Computed values

* β-Si3N4 (space group P63/m), silicon vacancy neighboring substitutional germanium on the silicon site, charge -2, on the N site with 3 Si at 1.73 Å, atom: N with 2 Si at 1.62 to 1.63 Å, 1.9 Å from the defect: r2SCAN Bader charge of N (ground state) -2.24 e, change in the Bader charge of N (from the perfect crystal) 0.09 e
* α-cristobalite SiO2(101) with 4.9 single silanols per nm², N atom (in C3H9NSi; bonded to 2 C and Si; accepting an H bond from O) of the adsorbed product of the step O-SiMe2(NMe2)* + H → O-SiMe(NMe2)* + CH4 (earlier: SiMe2(NMe2)2 binds at O-H and loses NMe2 as HNMe2), coverage 0.61 per nm²: r2SCAN on r2SCAN+rVV10 geometries (remark: the product may have lower forms) Bader charge of N (ground state) -1.51 e, Bader charge of N (with the core hole, counting its charge) -1.33 e, adsorbate's gain of Bader electrons with the core hole (which overstates the charge transfer) 0.14
* AlN, aluminum vacancy neighboring substitutional silicon on the aluminum site, charge -2: r2SCAN Bader charge of N (one atom 1.1 Å from the defect's centre) -2.31 e, Bader charge of N (mean over 2 atoms 2.4 Å from the defect's centre) -2.39 e, Bader charge of Al (mean over 3 atoms 2.6 Å from the defect's centre) 2.40 e, Bader charge of N (one atom 2.6 Å from the defect's centre) -2.32 e, Bader charge of Al (one atom 2.7 Å from the defect's centre) 2.39 e, Bader charge of N (one atom 2.8 Å from the defect's centre) -2.34 e
* GaN, interstitial nitrogen neighboring interstitial nitrogen, charge +2: r2SCAN Bader charge of N (mean over 2 atoms 0.6 Å from the defect's centre) -0.29 e, Bader charge of N (one atom 1.7 Å from the defect's centre) -0.95 e, Bader charge of N (one atom 1.8 Å from the defect's centre) -0.90 e, Bader charge of Ga (one atom 2.1 Å from the defect's centre) 1.59 e, Bader charge of Ga (one atom 2.4 Å from the defect's centre) 1.62 e, Bader charge of Ga (mean over 2 atoms 2.8 Å from the defect's centre) 1.62 e